First-principles data

1. HfTaO4 [P-4m2, no. 115]: PBEsol volume 10.5 A^3/atom
2. ordered Hg0.5Zn0.5Se [P3m1, no. 156]: Stillinger-Weber (force field) volume 25.3 A^3/atom